Task: estimate the rev-vdW-DF2 result for the band of the symmetric C-H stretch of CH3 bonded to Si (3 modes per cell) at the reacting site after the step SiMe3(NMe2) → SiMe3* + NMe2* on siloxane-terminated α-quartz SiO2(0001) (1.4 nm² cell) (remark: such values missed their lab check in r2SCAN+rVV10; the product may have lower forms).
Answer: ω_harm (intensity-weighted mean) 2940 cm^-1